[SevenNet-l3i5+D3(BJ) (machine-learned potential)] rhombohedral lanthanum aluminate, [0001] axis strained by +3%, remaining dimensions unchanged: strain energy per atom = 11.11 meV atom⁻¹, uniaxial stress σ (positive in tension) = 10.59 GPa
[rVV10] ScGeSbTe4 in No. 160, (0001) biaxial strain, ε = +1%: strain energy per atom = 1.281 meV atom⁻¹, average in-plane stress (tensile positive) = 0.660 GPa
[MACE-MPA-0 (machine-learned potential)] cubic Laves phase LaNi2, +1.5% biaxial strain in (111), no Poisson relaxation: strain energy per atom = 5.015 meV atom⁻¹, average in-plane stress (tensile positive) = 3.103 GPa
[DFT (PBE)] hcp gold, (11-20) biaxial strain, ε = -0.8% (remark: doubtful): strain energy per atom = -0.515 meV atom⁻¹